First-principles data

| compound | symmetry | functional | B/G | P-wave velocity V<sub>P</sub> [km/s] | shear-wave speed c<sub>s</sub> [km/s] | average elastic wave velocity v<sub>m</sub> [km/s] | Θ<sub>D</sub> [K] | minimum lattice thermal conductivity [W/mK] |
|---|---|---|---|---|---|---|---|---|
| C<sub>3</sub>H<sub>4</sub>Cl<sub>2</sub>CuN<sub>2</sub>S | P2<sub>1</sub>/c, No. 14 | r2SCAN+rVV10 | 2.20 | 3.71 | 1.97 | 2.20 | 283 | 0.79 |